Calculated properties

Q: What does rev-vdW-DF2 give for Ge2SeS (space group Pmc21)?
A: The D_calc is 4.78 g/cc and the decomposition energy (negative if stable) is 9 meV/atom.

Q: What does DFT (r2SCAN) give for Y5C3 (space group R-3m)?
A: The average volume per atom is 21.9 Å³ per atom.

Q: What does hybrid DFT (HSE06) give for beta-N4Si3?
A: The largest principal value of the lattice thermal conductivity tensor at 300 K (HSE06, phonon BTE) is 325.13 W/m·K.

Task: estimate the hybrid DFT (HSE06) result for rhombohedral CdO6Sn2Sr (space group R-3, #148).
Answer: heat of formation -1.84 eV per atom

Q: What does DFT (r2SCAN) give for LiRhO2 (space group I41/amd)?
A: The elastic shear modulus is 75 GPa and the Young's modulus of elasticity is 194 GPa.

Task: estimate the r²SCAN, for the best-conducting or the mean polarisation result for Ba7Bi8O24 (space group R32).
Answer: lowest plasmon energy for the most conductive or the average polarisation 1.70 eV

Task: estimate the DFT (r2SCAN) result for tetragonal CaDyTe2 (space group P4/mmm, #123).
Answer: ⟨ε2^inter⟩ (λ = 800–2500 nm) 1.0, volume-normalized absorption cross-section of a small spherical particle in water, averaged over λ = 700–1350 nm 28.4 μm² per μm³ and volume-normalized absorption cross-section of a small spherical particle in water, averaged over λ = 400–700 nm 5.7 μm² per μm³

Task: estimate the r²SCAN+U result for tetragonal CrO4RhZn (space group P4_122, #91).
Answer: maximum local moment m_max 2.44 μB, μ0M 0.00 T and ferromagnetic stabilization energy relative to the lowest competing magnetic order -7 meV per magnetic atom

Task: estimate the DFT (r2SCAN) result for trigonal AsSSc (space group P3m1, #156) (spin-orbit: if heavy).
Answer: α²F-weighted log-average phonon energy from r2SCAN, including any correction for SOC 23.5 meV and λ⟨ω²⟩ (r2SCAN, with any SOC correction) 170 meV²

Q: What does r²SCAN+rVV10 give for Cs2PdP2 (space group Cmcm)?
A: The D_calc is 4.63 g/cc, the decomposition energy (negative if stable) is -93 meV/atom and the cohesive energy (E_coh) is 3.29 eV per atom.

Task: estimate the r²SCAN+rVV10 result for tetragonal N4OSr3 (space group I4/mmm, #139).
Answer: maximum local moment m_max 0.31 μB, μ0M 0.00 T and ferromagnetic stabilization energy relative to the lowest competing magnetic order -76 meV per magnetic atom

Task: estimate the DFT (r2SCAN) result for trigonal As2F4HfPr2 (space group P-3m1, #164) (remark: without LO-TO splitting).
Answer: highest optical phonon frequency at Γ 423 1/cm